[PBEsol] Mg4CdO5 (C2/m) (remark: without LO-TO splitting): highest-frequency Γ mode without LO–TO splitting = 577 1/cm
[r2SCAN] BiNi6V (No. 123) (remark: without LO-TO splitting): highest-frequency Γ mode without LO–TO splitting = 286 1/cm